Calculated properties

crystal, space group, case, functional, result
CaTiPd2, P4/mmm, lattice parameters set to CaTiNi2 values, HSE12, electronic DOS in a window of about ±0.2 eV centered on the Fermi energy 0.513 states/eV per atom
kotulskite (palladium monotelluride), -, +0.5% (0001) biaxial strain, rev-vdW-DF2, electronic DOS in a window of about ±0.2 eV centered on the Fermi energy 0.544 states/eV per atom; average Fermi velocity 5.584 10⁵ m/s; E_strain 0.550 meV/atom; average in-plane stress (tensile positive) 0.718 GPa